According to r2SCAN-D4/SMD//B3LYP-D4, acidic hydrolysis of SiH(CH<sub>3</sub>)<sub>2</sub>-OSiH<sub>3</sub> at the Si-O bond by H<sub>3</sub>O⁺ in water (cluster model of a silylated oxide or low-k film) (plus 3 explicit H2O, etchant conc. 1 M, proceeding associatively) (remark: this method missed its lab check; the change with temperature is unreliable; probably too high, as the hydronium must stay beside the bond) has a log10 k (Eyring, per bond, k in s⁻¹, 80 °C, 1 M etchant) of -1.8 and a log10 k (Eyring, per bond, k in s⁻¹, 160 °C, 1 M etchant) of -0.8. At the LC-ωPBE-D3(BJ)/SMD//B3LYP-D4 level, rupture of the Ti–O bond of Ti(OH)<sub>3</sub>-OTi(OH)<sub>3</sub> (a molecular model of TiO<sub>2</sub>) on attack by acetic acid in water (explicit solvation by 3 further H2O, 1 mol dm⁻³ etchant, mechanism in which the metal first coordinates the new ligand) (remark: this method missed its lab check; the change with temperature is unreliable; rough, as its top isn't a saddle; B3LYP-D4 and ωB97M-V disagree, so the saddle may be misplaced; the metal has fewer neighbors than in many solids, so may react far more easily than its film; the metal may hold too few waters; ωB97M-V's barriers on metals are below measured ones; forms with a further bridge, which can be much lower, were left out) shows a log10 k (Eyring, per bond, k in s⁻¹, 80 °C, 1 M etchant) of 7.0. At the PBE0-D3(BJ)/SMD//B3LYP-D4 level, Si-C bond scission in Si(OH)<sub>2</sub>F-CH<sub>3</sub> (low-k SiCOH cluster model) by aqueous OH⁻ in the presence of N(CH<sub>3</sub>)<sub>4</sub>⁺ (associative mechanism, 3 additional explicit waters, preformed etchant complex at 1 mol/L) (remark: this method missed its lab check; the change with temperature is unreliable; B3LYP-D4 and ωB97M-V disagree, so the saddle may be misplaced) shows a per-bond log10 TST rate (rate in s⁻¹) for 1 M preassociated etchant at T = 80 °C of -6.7. According to LC-ωPBE-D3(BJ)/SMD//B3LYP-D4, the aqueous cleavage of the Al-As bond of Al(OH)2(H2O)-AsH2 (a cluster model of AlAs) by H3PO4 (3 further explicit waters, etchant at 1 mol/L, a path on which the metal first binds the new group) (remark: this method missed its lab check; the change with temperature is unreliable; the metal has fewer neighbors than in many solids, so may react far more easily than its film; the metal may hold too few waters; ωB97M-V's barriers on metals are below measured ones) has a log10 k (Eyring, per bond, k in s⁻¹, 80 °C, 1 M etchant) of 6.1 and a log10 k (Eyring, per bond, k in s⁻¹, 160 °C, 1 M etchant) of 7.1. At the LC-ωPBE-D3(BJ)/SMD//B3LYP-D4 level, water attack on cluster-modeled HfO<sub>2</sub> (Hf(OH)<sub>3</sub>-OHf(OH)<sub>3</sub>) with Hf-O bond rupture in aqueous solution (no added explicit waters, c(etchant) = 1 mol dm⁻³, via hydrolysis) (remark: this method missed its lab check; the change with temperature is unreliable; the metal has fewer neighbors than in many solids, so may react far more easily than its film; the metal may hold too few waters; ωB97M-V's barriers on metals are below measured ones; forms with a further bridge, which can be much lower, were left out) shows a decadic logarithm of the Eyring–Polanyi rate per bond in s⁻¹ at 80 °C in neat water of 5.3 and a decadic logarithm of the Eyring–Polanyi rate per bond in s⁻¹ at 160 °C in neat water of 6.7. According to PBE0-D3(BJ)/SMD//B3LYP-D4, Ga–As bond cleavage in Ga(OH)<sub>2</sub>(H<sub>2</sub>O)-AsH<sub>2</sub> (a cluster model of GaAs) by OH⁻ in aqueous solution (+1 explicit H2O, [etchant] = 1 M, hydrolytic route) (remark: this method missed its lab check; the change with temperature is unreliable; the metal has fewer neighbors than in many solids, so may react far more easily than its film; the metal may hold too few waters; with so few waters the barrier may be far off; ωB97M-V's barriers on metals are below measured ones) has a log10 k (Eyring, per bond, k in s⁻¹, 80 °C, 1 M etchant) of -1.0. According to r2SCAN-D4/SMD//B3LYP-D4, the Ge–Si oxidation reaction between HO<sub>2</sub>⁻ and the Ge(OH)F<sub>2</sub>–SiH<sub>3</sub> molecular cluster model of SiGe in aqueous solution (stepwise oxidative pathway, 1 M etchant, 3 added explicit waters) (remark: this method missed its lab check; the change with temperature is unreliable; ωB97M-V's barriers for Ge and SiGe are far above those from measured etch rates) has a log10 k (Eyring, per bond, k in s⁻¹, 80 °C, 1 M etchant) of 7.3. According to ωB97M-V/SMD//B3LYP-D4, the aqueous cleavage of the Si-O bond of Si(OSiH3)2F-OSiH3 (a cluster model of SiO2) by F⁻ (3 further explicit waters, etchant at 1 mol/L, associative path) (remark: this method missed its lab check; the change with temperature is unreliable; rough, as its top isn't a saddle) has a log10 k (Eyring, per bond, k in s⁻¹, 80 °C, 1 M etchant) of 0.2. According to LC-ωPBE-D3(BJ)/SMD//B3LYP-D4, HF + H<sub>3</sub>PO<sub>4</sub> attack on the B-O bond of the borosilicate glass cluster BF<sub>2</sub>-OSi(OH)<sub>3</sub>, aqueous phase (associative mechanism, 3 additional explicit waters, preformed etchant complex at 1 mol/L) (remark: this method missed its lab check; the change with temperature is unreliable; rough, as its top isn't a saddle) has a per-bond log10 TST rate (rate in s⁻¹) for 1 M preassociated etchant at T = 80 °C of 0.2 and a per-bond log10 TST rate (rate in s⁻¹) for 1 M preassociated etchant at T = 160 °C of 2.9. According to ωB97M-V/C-PCM//B3LYP-D4, water attack on cluster-modeled GeO<sub>2</sub> (Ge(OH)<sub>3</sub>-OGe(OH)<sub>3</sub>) with Ge-O bond rupture in aqueous solution (extra explicit H2O: 2, medium: pure water, mechanism: associative) (remark: this method missed its lab check; the change with temperature is unreliable) has a decadic logarithm of the Eyring–Polanyi rate per bond in s⁻¹ at 80 °C in neat water of 1.2 and a decadic logarithm of the Eyring–Polanyi rate per bond in s⁻¹ at 160 °C in neat water of 1.3. At the r2SCAN-D4/SMD//B3LYP-D4 level, Ge-O bond breaking by acid hydrolysis (H<sub>3</sub>O⁺, aqueous) in the Ge(SiH<sub>3</sub>)<sub>3</sub>-OH cluster model of SiGe (plus 3 explicit H2O, etchant conc. 1 M, proceeding associatively) (remark: this method missed its lab check; the change with temperature is unreliable) shows a log10 k (Eyring, per bond, k in s⁻¹, 80 °C, 1 M etchant) of 6.2 and a log10 k (Eyring, per bond, k in s⁻¹, 160 °C, 1 M etchant) of 5.7. According to ωB97M-V/C-PCM//B3LYP-D4, the B-O bond-breaking reaction of water with the borosilicate glass model B(OH)<sub>2</sub>-OSi(OH)<sub>3</sub> in aqueous solution (extra explicit H2O: 6, medium: pure water, mechanism: associative) (remark: this method missed its lab check; the change with temperature is unreliable) has a decadic logarithm of the Eyring–Polanyi rate per bond in s⁻¹ at 80 °C in neat water of 4.6 and a decadic logarithm of the Eyring–Polanyi rate per bond in s⁻¹ at 160 °C in neat water of 4.1. At the r2SCAN-D4/SMD//B3LYP-D4 level, the aqueous wet-etch step in which HF breaks the Si-Br bond of Si(SiH<sub>3</sub>)<sub>3</sub>-Br (a cluster model for silicon previously etched with a halogen) (plus 3 explicit H2O, etchant conc. 1 M, proceeding associatively) (remark: this method missed its lab check; the change with temperature is unreliable) shows a log10 k (Eyring, per bond, k in s⁻¹, 80 °C, 1 M etchant) of 6.8. According to ωB97M-V/C-PCM//B3LYP-D4, the Si(GeH<sub>3</sub>)<sub>3</sub>-GeH<sub>3</sub> + HF<sub>2</sub>⁻ + NH<sub>4</sub>⁺ reaction (aqueous, Si-Ge cleavage, SiGe cluster model) (direct reaction with 1 M pre-associated etchant without forming an adduct, 3 extra explicit solvent waters) (remark: this method missed its lab check; the change with temperature is unreliable; ωB97M-V's barriers for Ge and SiGe are far above those from measured etch rates) has a per-bond log10 TST rate (rate in s⁻¹) for 1 M preassociated etchant at T = 80 °C of -6.8. According to ωB97M-V/C-PCM//B3LYP-D4, Si-H cleavage by HF<sub>2</sub>⁻(aq) in Si(SiH<sub>3</sub>)<sub>3</sub>-H (cluster model for Si) (plus 4 explicit H2O, etchant conc. 1 M, proceeding associatively) (remark: this method missed its lab check; the change with temperature is unreliable) has a log10 k (Eyring, per bond, k in s⁻¹, 80 °C, 1 M etchant) of -2.8. At the ωB97M-V/C-PCM//B3LYP-D4 level, Si-O bond breaking by acid hydrolysis (H<sub>3</sub>O⁺, aqueous) in the Si(OSiH<sub>3</sub>)<sub>2</sub>(OH)-OH cluster model of SiO<sub>2</sub> (plus 3 explicit H2O, etchant conc. 1 M, proceeding associatively) (remark: this method missed its lab check; the change with temperature is unreliable; probably too high, as the hydronium must stay beside the bond) shows a log10 k (Eyring, per bond, k in s⁻¹, 80 °C, 1 M etchant) of 0.8 and a log10 k (Eyring, per bond, k in s⁻¹, 160 °C, 1 M etchant) of 1.3. According to ωB97M-V/C-PCM//B3LYP-D4, the aqueous cleavage of the Ge-O bond of GeF3-OSiH3 (a cluster model of SiGe's oxide) by HCl (3 further explicit waters, etchant at 1 mol/L, its parts already together, associative path) (remark: this method missed its lab check) has a per-bond log10 TST rate (rate in s⁻¹) for 1 M preassociated etchant at T = 25 °C of 5.2. At the LC-ωPBE-D3(BJ)/SMD//B3LYP-D4 level, Ti-N scission by HF<sub>2</sub>⁻ at an oxidized Ti nitride surface (aqueous, cluster model TiF<sub>3</sub>-NHTi(OH)<sub>3</sub>) (explicit solvation by 3 further H2O, 1 mol dm⁻³ etchant, mechanism in which the metal first coordinates the new ligand) (remark: this method missed its lab check; the change with temperature is unreliable; the metal has fewer neighbors than in many solids, so may react far more easily than its film; the metal may hold too few waters; ωB97M-V's barriers on metals are below measured ones; forms with a further bridge, which can be much lower, were left out) shows a log10 k (Eyring, per bond, k in s⁻¹, 80 °C, 1 M etchant) of 4.3. At the r2SCAN-D4/SMD//B3LYP-D4 level, the Sn(OH)<sub>3</sub>-OSn(OH)<sub>3</sub> + HF<sub>2</sub>⁻ + NH<sub>4</sub>⁺ reaction (aqueous, Sn-O cleavage, SnO<sub>2</sub> cluster model) (3 extra explicit H2O, [preassociated etchant] = 1 M, via initial coordination of the entering group to the metal) (remark: this method missed its lab check; the metal has fewer neighbors than in many solids, so may react far more easily than its film; the metal may hold too few waters; ωB97M-V's barriers on metals are below measured ones; forms with a further bridge, which can be much lower, were left out) shows a per-bond log10 TST rate (rate in s⁻¹) for 1 M preassociated etchant at T = 25 °C of 3.4. At the PBE0-D3(BJ)/SMD//B3LYP-D4 level, Si-N bond scission by aqueous HF in SiF<sub>3</sub>-N(SiH<sub>3</sub>)<sub>2</sub> (a model cluster for Si3N4) (plus 6 explicit H2O, etchant conc. 1 M, proceeding associatively) (remark: this method missed its lab check; the change with temperature is unreliable; ωB97M-V's Si-N barriers are far below those from measured etch rates) shows a log10 k (Eyring, per bond, k in s⁻¹, 80 °C, 1 M etchant) of 6.4.